When an In atom (with a share of the trapped electrons; neighbours O at 2.09, 2.14, 2.22 and 2.40 Å; nearest metal In at 2.76 Å; 2.55 Å from the defect) at interstitial H (charge -1; as a hydroxyl; nearest metals Ga at 2.5 Å, In at 2.5 Å, In at 2.9 Å, In at 2.9 Å and Ga at 2.9 Å) in a-InGaO (In:Ga = 2:1) is calculated with r2SCAN (remark: not checked against measurements; a learned potential made the glass; metals trap two of the electrons, and in HSE06 such forms are almost never as stable as charge +1; includes a lasting rearrangement of the glass; without the cell's charged background, about 0.2 eV higher per unit of positive charge; with the core hole its sign may differ), the ΔEB(In 1s, initial state) with respect to the pristine-film In average is 0.46 eV and the initial-state chemical shift of the In 1s XPS binding energy from the same atom's defect-free value is -0.05 eV.
When an In atom (bonded to 5 O; to 6 O without the defect; 2.37 Å from the defect) at an O vacancy (charge +2; the missing O was bonded to 3 In and 1 Zn; nearest metals In at 2.2 Å, In at 2.4 Å, Zn at 2.7 Å, In at 2.7 Å and Zn at 2.9 Å) in amorphous In-Ga-Zn oxide (In:Ga:Zn = 3:1:1) is calculated with r2SCAN (remark: not checked against measurements; a learned potential made the glass; without the cell's charged background, about 0.2 eV higher per unit of positive charge; with the core hole its sign may differ), the ΔEB(In 1s, initial state) with respect to the pristine-film In average is 0.42 eV and the initial-state chemical shift of the In 1s XPS binding energy from the same atom's defect-free value is 0.38 eV.
We ran r2SCAN on an In atom (bonded to 5 O; 3.96 Å from the defect) at an O vacancy holding one H (charge -1; as H on metal; the missing O was bonded to 1 In, 1 Ga and 1 Zn; nearest metals Zn at 1.9 Å, Ga at 1.9 Å, In at 2.2 Å, Ga at 3.2 Å and In at 3.7 Å) in amorphous oxide with a metal composition of In:Ga:Zn = 3:2:1 (remark: not checked against measurements; a learned potential made the glass; metals trap two of the electrons, and in HSE06 such forms are almost never as stable as charge +1; without the cell's charged background, about 0.2 eV higher per unit of positive charge; with the core hole its sign may differ) and found that its ΔEB(In 1s, initial state) with respect to the pristine-film In average is 0.17 eV and its initial-state chemical shift of the In 1s XPS binding energy from the same atom's defect-free value is 0.10 eV.
We ran r2SCAN on an In atom (neighbours O at 2.09, 2.09, 2.18, 2.19, 2.27 and 2.55 Å; nearest metal In at 3.28 Å) in a-InZnO (In:Zn = 2:1) (defect-free, quenched sample 7) (remark: not checked against measurements; a learned potential made the glass) and found that its ΔEB(In 1s, initial state) with respect to the pristine-film In average is -0.06 eV.
We ran r2SCAN on an In atom (bonded to 5 O; 3.77 Å from the defect) at an O vacancy (charge +2; the missing O was bonded to 2 Ga and 2 Zn; nearest metals Ga at 2.1 Å, Zn at 2.2 Å, Zn at 2.3 Å, Ga at 2.4 Å and In at 3.4 Å) in a-InGaZnO4 model prepared by cooling at 3 K/ps (remark: not checked against measurements; a learned potential made the glass; without the cell's charged background, about 0.2 eV higher per unit of positive charge; with the core hole its sign may differ) and found that its ΔEB(In 1s, initial state) with respect to the pristine-film In average is -0.12 eV and its initial-state chemical shift of the In 1s XPS binding energy from the same atom's defect-free value is -0.08 eV.
We ran r2SCAN on an In atom (bonded to 4 O; to 5 O without the defect; 2.03 Å from the defect) at an O vacancy with one H 3.7 Å away (charge -1; as H on metal; the missing O was bonded to 1 In, 1 Ga and 2 Zn; the metals nearest to the vacant site are Zn at 1.6 Å, In at 2.0 Å, In at 2.2 Å, Zn at 2.3 Å and Ga at 3.0 Å) in amorphous oxide with a metal composition of In:Ga:Zn = 4:2:3 (remark: not checked against measurements; a learned potential made the glass; it may ionize in a larger cell; metals trap two of the electrons, and in HSE06 such forms are almost never as stable as charge +1; without the cell's charged background, about 0.2 eV higher per unit of positive charge; with the core hole its sign may differ) and found that its ΔEB(In 1s, initial state) with respect to the pristine-film In average is 0.27 eV and its initial-state chemical shift of the In 1s XPS binding energy from the same atom's defect-free value is 0.37 eV.
When an In atom (neighbours O at 2.09, 2.10, 2.14, 2.18, 2.26 and 2.36 Å; nearest metal Ga at 2.92 Å) in a-InGaO (In:Ga = 1:2) (defect-free, quenched sample 8) is calculated with r2SCAN (remark: not checked against measurements; a learned potential made the glass), the ΔEB(In 1s, initial state) with respect to the pristine-film In average is -0.36 eV.
When an In atom (bonded to 5 O; to 6 O without the defect; 2.13 Å from the defect) at an O vacancy (charge +2; the missing O was bonded to 3 In; nearest metals In at 2.1 Å, In at 2.2 Å, In at 2.5 Å, In at 3.4 Å and In at 3.8 Å) in In2O3 in the amorphous phase is calculated with r2SCAN (remark: not checked against measurements; a learned potential made the glass; without the cell's charged background, about 0.2 eV higher per unit of positive charge; with the core hole its sign may differ), the ΔEB(In 1s, initial state) with respect to the pristine-film In average is -0.04 eV and the initial-state chemical shift of the In 1s XPS binding energy from the same atom's defect-free value is 0.21 eV.